Simulation summary

We ran PET-MAD-S 1.6 (machine-learned potential) on Zr6RuAlC4 [P-6m2] and found that its bulk modulus is 157 GPa.
We ran vdW-DF3-opt2 on Ti2PdAl8 [P4/mmm] and found that its density of states within about 0.4 eV of the Fermi level is 0.493 states/eV per atom.